Computed values

Within DFT-PBE, La3Sn4 (space group Cmcm) is found to have a ΔEf of -0.76 eV/atom.

Within PBE+U, KCr2OF5 (space group P4/mmm) is found to have a ΔEf of -2.84 eV/atom.

Within DFT-HSE06, TlCu(CN)2 (space group P4/mmm) is found to have a calculated smallest direct band-gap energy Eg,dir of 3.36 eV and a density ρ of 4.01 g/cc.

manganite (MnO(OH)) was studied in DFT-r2SCAN, where its spin polarisation of the current along its most favourable direction equals 0.0 %, its maximal altermagnetic spin-splitting energy equals 0.00 eV, its average AM spin splitting equals 0.000 eV and its altermagnetic (AM) stabilisation energy ΔE = min(E_non-AM) − min(EAM) equals -47.2 meV per magnetic atom.

Within r2SCAN+rVV10, Rb2Pt3Se4 (space group R-3m) is found to have a V/N of 28.6 Å3/atom.

SrCuF5 (space group C2/c) was studied in DFT-r2SCAN, where its density ρ equals 3.82 g/cc, its E_hull (compound itself excluded from the hull) equals 12 meV/atom and its cohesive energy equals 4.20 eV/atom.

Cs2LiLuCl6 (space group Fm-3m) was studied in DFT-r2SCAN, where its ΔEf equals -2.44 eV/atom.

TaMoS (space group P4/nmm) was studied in r2SCAN+rVV10, where its ΔEf equals -0.41 eV/atom.